Calculations on Al(CH₃)₃Br on the mixed aluminum/scandium-terminated Al₃Sc (111) surface with RPBE//rev-vdW-DF2 (remark: the same calculation in rev-vdW-DF2 missed its lab check; an adsorbate has partly split) yield an E_f (vs. Al(s), HBr(g), CH₄(g), H₂(g)) of 0.72 eV.
Calculations on CH₂C(O)NC/Ni(111) with r2SCAN+rVV10//rev-vdW-DF2 (remark: the same calculation in rev-vdW-DF2 missed its lab check) yield a formation energy with CH₄(g), NH₃(g), H₂O(g) and H₂(g) as reference species of 5.08 eV.
With r2SCAN, we obtain for fluorine incorporated in place of oxygen in an amorphous oxide of In, Ga and Zn in the atomic ratio 1:1:4 (at an O site originally bonded to Zn at 1.91 Å, Zn at 1.95 Å, Zn at 1.96 Å, In at 2.18 Å, Fermi level at the conduction band minimum, against ½F2 and ½O2) (remark: a learned potential made the glass; not checked against measurements; one site in one model) a ΔEf (charge +1) of -1.22 eV.
With HSE06, we obtain for interstitial O₂ in a-Ga₂O₃ (at a site beside a void where it rests at charge 0 as a triplet O2 molecule, with O bonded to no metal, and O bonded to no metal, Fermi level at the conduction band minimum, against O2 gas) (remark: a learned potential made the glass; not checked against measurements, and a related check on crystals missed; without dispersion; one site in one model) a ΔEf (charge 0) of 0.55 eV, a ΔEf (charge -1) of -0.60 eV and a ΔEf (charge -2) of -1.71 eV.